[hybrid DFT (HSE06)] baddeleyite-type hafnium(IV) oxide, Nb–In defect pair (Nb_Hf–In_Hf), net spin 1 μB at charge +1 and 0 μB at charge 0 (remark: the host itself traps this carrier about as well): (+1/0) CTL above the VBM = 0.40 eV, (+1/0) CTL below the CBM = 5.32 eV
[DFT (r2SCAN)] Mo₂C (molybdenum hemicarbide) [Pbcn], niobium impurity atoms dissolved, rich limits set by the pure elements or spontaneous vacancies, ignoring other compounds (remark: this method missed its lab check): equilibrium activation energy for diffusion by the Mo vacancy mechanism, relative to its most stable site (Mo-rich limit) = 5.05 eV, equilibrium activation energy Q for diffusion via Mo vacancies in the C-rich limit, measured from its lowest-energy site = 4.80 eV
[LAK on r2SCAN geometries] amorphous In-Ga oxide (In:Ga = 1:1), O atom (bonded to 1 In and 2 Ga; 2.94 Å from the defect) at an O vacancy holding one H (charge +1; as H on metal; the missing O was bonded to 1 In and 2 Ga; nearest metals Ga at 1.6 Å, In at 2.1 Å, Ga at 2.1 Å, In at 3.5 Å and Ga at 3.7 Å) (remark: such values missed their lab check; a learned potential made the glass): C_Q(¹⁷O) = 4.08 MHz
[optB86b-vdW on r2SCAN geometries] WC [P-6m2], Sb migration by the vacancy mechanism, on W's site, paired with a vacancy of W (remark: the same calculation in r2SCAN missed its lab check): Q at fixed vacancy concentration = 3.38 eV
[rev-vdW-DF2//r2SCAN+rVV10] otherwise clean InP(111)A (2×2), reaction CH3* + H* → CH4(g) (recombinative desorption) at two bonded surface atoms (In-CH3 and P-H), 1.80 nm² cell (remark: r2SCAN+rVV10 missed its lab check on barriers; a higher saddle may lie on the way): activation energy = 1.61 eV, reverse barrier from the adsorbed products = 2.13 eV
[hybrid DFT (HSE06)] bixbyite diindium trioxide [Ia3̄], Zn–F defect pair (Zn_In–F_O), charge +1, spin 1/2, on the In site with 6 O at a mean 2.19 Å, about C1 symmetry, nucleus: O with 1 Zn at 2.06 Å and 3 In at 2.22 to 2.38 Å, with the most spin: principal component of A(¹⁷O) with the smallest absolute value = 22.5 MHz, intermediate-magnitude principal value of the ¹⁷O hyperfine tensor = 23.1 MHz, principal component of A(¹⁷O) with the largest absolute value = -186 MHz, A_iso^core(¹⁷O) = 61.2 MHz
[ωB97X-D3(BJ)] gas-phase abstraction from VOCl₃ by CH₃ to form VOCl₂ and CH₃Cl: length of the first reactant's vanadium–chlorine bond undergoing reaction = 2.12 Å, Mayer bond order of the first reactant's reacting vanadium–chlorine bond = 1.12, V Hirshfeld charge (first reactant) = 0.45 e
[DFT (r2SCAN)] Si segregant at the N-terminated Mo(110)/WC-type TaN(0001) coincidence interface, most stable site, one solute atom per 1.05 nm², matched at 15:14 surface cells, rotated by 0.4°, TaN strained by 1.4% and -0.7% (remark: an idealized interface, with no sites tried inside the TaN): nearest Mo neighbor distance of the Si solute = 2.63 Å, net Bader charge of the Si solute = -0.58 e, Voronoi volume of the Si solute = 15.6 Å³
[optB86b-vdW on r2SCAN geometries] TiSi₂ (titanium disilicide) [Cmcm], Nb substituting for Si (Nb_Si), the lowest of the inequivalent sites (remark: not checked against measurements): solution energy of Nb relative to bulk Nb and bulk Si = 1.03 eV
[rev-vdW-DF2] HCO adsorbed on Ir(211) precovered with 1.6 (EtCp) per nm², 1.82 nm² cell: net QTAIM charge on the adsorbate = -0.40 e, Δφ on adsorption = -0.02 eV, highest adsorbate normal-mode frequency (harmonic approximation) = 2868 cm^-1
[HSE06 on r2SCAN geometries] amorphous In-Ga-Zn oxide (In:Ga:Zn = 1:2:1), O atom (bonded to 1 In and 2 Ga; 2.82 Å from the defect) at an O vacancy holding one H (charge -1; as H on metal; the missing O was bonded to 1 In, 1 Ga and 1 Zn; nearest metals Zn at 1.7 Å, Ga at 1.9 Å, In at 2.6 Å, Ga at 3.0 Å and Ga at 3.4 Å) (remark: such values missed their lab check; a learned potential made the glass; it may ionize in a larger cell; metals trap two of the electrons, and in HSE06 such forms are almost never as stable as charge +1): C_Q(¹⁷O) = 5.57 MHz
[LAK on r2SCAN geometries] a-Ga-Zn-O (cation ratio Ga:Zn = 5:1), Ga atom (bonded to 4 O at 1.83 to 1.87 Å), defect-free, quenched sample 6 (remark: such values missed their lab check; a learned potential made the glass): quadrupole interaction constant C_Q of the ⁷¹Ga nucleus = -11.7 MHz
[r2SCAN+rVV10] non-crystalline GeO₂, reaction Ge-O + NH3 → Ge-NH2 + H-O of one molecule with one Ge-O bond, at the bond with the lowest transition state found (remark: barely checked against measurements; a learned potential made the glass; probably about 0.2 eV too low, to judge by coupled cluster on molecules; not counting bonds whose product is barely a minimum): E_TS − E(lowest state of the molecule beside the bond) = 0.61 eV
[hybrid DFT (HSE06)] monoclinic ZrO2 [P21/c], Ge on Zr's site next to La on Zr's site, charge 0, spin 1/2, about C1 symmetry, nucleus: O with 3 Zr at 2.06 to 2.14 Å, 2.7 Å from the atom with the most spin (remark: a lower, rearranged state exists): p-orbital spin population in the atom's PAW sphere = 0.018 electrons
[LAK on r2SCAN geometries] amorphous In-Ga-Zn-O (In:Ga:Zn = 2:1:2), O atom (bonded to 1 In, 1 Ga and 1 Zn at 1.79 to 2.14 Å), defect-free, quenched sample 7 (remark: such values missed their lab check; a learned potential made the glass; the sign means little, as η is near 1): C_Q(¹⁷O) = 3.83 MHz
[harmonic transition-state theory on optB88-vdW//rev-vdW-DF2] reaction Rh(MeCp)(chd)* → Rh(MeCp)* + chd* on Rh(211) precovered with 1.7 (MeCp) per nm², 1.78 nm² cell, chd: 1,3-cyclohexadiene (remark: the same calculation in rev-vdW-DF2 missed its lab check on clean surfaces' barriers; an adsorbed state may be short-lived; the layer has a lower arrangement that the search missed; DFT didn't follow the whole path; may be too fast, as any rise to the separated fragments isn't counted): log₁₀ of the forward rate constant k_f (s⁻¹) at 200 °C = -2.6, log₁₀ of the forward rate constant k_f (s⁻¹) at 300 °C = 0.1, log₁₀ of the forward rate constant k_f (s⁻¹) at 400 °C = 2.0